DFT-r2SCAN gives Au₂MgSrZn₂ in P3̄m1 a lattice parameter a of 4.495 Å, a cell length c of 7.224 Å, a D_calc of 8.364 g/cm³, a mean nearest-neighbour (NN) spacing of 2.785 Å and a shortest nearest-neighbor distance of 2.596 Å.
DFT-HSE06 predicts that Ni substituting for Ag (next to 4 Ag and 8 Au) in Au2Ag3 in I4/mmm (1 in 15) (remark: doubtful: it includes the strain energy of another functional's geometry) has a substitution energy of 0.83 eV.
BEEF-vdW gives a (0001)-oriented Rh₃Ta surface in P6₃/mmc (d_slab = 19.9 Å) an electronic DOS in a window of about ±0.2 eV centered on the Fermi energy of 0.770 states/eV per atom.
MACE-MPA-0 (machine-learned potential) gives GaPd₂RhSc₄ in R3̄m a formation energy per atom of -0.86 eV per atom.
AM05 gives As₂BaLaPd₂ in P3̄m1 an electronic DOS in a window of about ±0.4 eV centered on the Fermi energy of 0.379 states/eV per atom.
HISS gives Y2Fe3Si in P63/mmc a calculated band gap Eg of 0.00 eV.
SG4 gives a (001)-oriented Mo₃NbV surface in Cmcm (d_slab = 8.8 Å) a vacuum work function of 4.44 eV.
DFT-PBEsol gives the (110) surface of HfVAu4 in P4/mmm (4.9 Å film) a mean nearest-neighbour (NN) spacing of 2.751 Å, an extent of the slab's atomic coordinates along the surface normal of 2.697 Å and a shortest nearest-neighbor distance of 2.720 Å.
DFT-r2SCAN gives vanadium on the Nb site in a sheet of niobium oxide dibromide (1/8 substitution) a calculated widest band gap in the vicinity of the Fermi level of 1.112 eV and a calculated occupied-unoccupied gap of 1.112 eV.
DFT-PBEsol predicts that V substituting for Zn in CdZnTe2 in P3m1 (1 in 9) has a calculated widest band gap in the vicinity of the Fermi level of 0.305 eV and a calculated occupied-unoccupied gap of 0.000 eV.
DFT-PBEsol predicts that a neutral Cr vacancy defect (next to 8 Cr) in Cr₅V in Cmmm (24-atom simulation cell, V-rich chemical potentials) has a formation enthalpy of 3.51 eV.
DFT-HSE06 gives Si on the Mg site in wolframite-type magnesium molybdate in P2/c (Si doping level: 25%) (remark: doubtful) a max. atomic spin moment ms of 0.552 Bohr magnetons.
DFT-PBEsol predicts that As₂Fe₄Y in P4₂/mnm has a lattice parameter a of 7.145 Å, a cell length c of 3.659 Å, a D_calc of 8.216 g/cm³, a mean nearest-neighbour (NN) spacing of 2.413 Å and a shortest nearest-neighbor distance of 2.345 Å.
DFT-r2SCAN predicts that a (110)-oriented CoSc surface in Pm3̄m (d_slab = 13.0 Å) has a mean nearest-neighbour (NN) spacing of 2.667 Å, an extent of the slab's atomic coordinates along the surface normal of 11.04 Å and a shortest nearest-neighbor distance of 2.632 Å.
DFT-r2SCAN gives Cs on the Rb site in NaO₆RbTa₂ in P4/mmm (1/4 substitution) a lattice parameter a of 4.004 Å, a cell length c of 7.998 Å, a mean dopant–neighbour distance over the 12 closest atoms of 2.903 Å and a volumetric strain based on volume per atom of 0.703 %.
DFT-r2SCAN predicts that a (110)-oriented MoNbPd₄ surface in Pmmm (d_slab = 9.0 Å) has a vacuum work function of 4.81 eV.